First-principles data

## TaTi3FeO10 [Imma, orthorhombic]
hybrid DFT (HSE06) results
theoretical band gap: 1.6 eV

## CoHPO3 [R-3, rhombohedral]
r²SCAN+U+rVV10 results
shear modulus: 31 GPa
Young's modulus: 77 GPa

## AlGaMgO4 (001) [Imma, orthorhombic]
DFT (r2SCAN) results
remark: may be polar
surface energy: 2.3 J/m²

## KMn8O16 [P4/n]
PBEsol, with faces that a learned potential relaxed and DFT didn't results
formation energy of a 5 nm particle, from slabs that a learned potential relaxed and DFT didn't: -1.741 eV per atom